Calculated properties

When the etch reaction LaCl3(s) + NMe3(g) → LaCl3(NMe3)(g) of LaCl$_3$(s) (space group P63/m) is calculated with RPBE//r2SCAN+rVV10 (remark: only r2SCAN+rVV10 has a lab check's verdict), the overall reaction energy per atom removed is 0.56 eV. We ran rev-vdW-DF2 on the band of the N-H stretch of hydrogen-bonded NH2 bonded to Hf and Si (one mode per cell) at the reacting site before the step N-HfCl3* + NH3 → N-HfCl2(NH2)* + HCl (earlier: HfCl4 binds at N-H and loses Cl as HCl) on β-Si$_3$N$_4$(0001) with NH$_2$ and NH coverages of 6.0 and 6.0 nm⁻² (A$_{cell}$ = 1.5 nm²) (remark: not checked against measurements) and found that its infrared intensity (per cell, field normal to the surface) is 29 km/mol. We ran harmonic transition-state theory on rev-vdW-DF2 on CH$_3$C* → CH$_2$C* + H*, Al/Cu-terminated θ-CuAl$_2$(101) (remark: this method missed its lab check on barriers) and found that its log10 of the forward rate constant in s⁻¹ (200 °C) is 3.0, its log10 of the forward rate constant in s⁻¹ (300 °C) is 4.6 and its log10 of the forward rate constant in s⁻¹ (400 °C) is 5.8. We ran DFT (r2SCAN) on a complex of a carbon-on-nitrogen substitution and a hydrogen interstitial in w-aluminium nitride (charge +4, C1 symmetry, local vibrational mode: the 2nd highest of 4, a bend or wag of H across its bond to C) (remark: the structure may be metastable in r2SCAN) and found that its isotope shift of the harmonic wavenumber (¹³C in place of ¹²C at the defect's C) is -3.6 cm-1 and its isotope shift of the harmonic wavenumber (¹⁵N in place of ¹⁴N at an N 1.50 Å from the defect's C) is -1.8 cm-1.